Simulation summary

## chalcopyrite copper gallium selenide(110) slab in I-42d, t_film = 7.9 Å
LDA+U results
ionization energy: 5.76 eV

## orthorhombic Hf2TaNbO8 in Cmm2, neutral O vacancy (VO) (site 4 of 4), supercell size: 24 atoms, reference: pure elements
DFT-PBEsol results
defect formation energy: 5.79 eV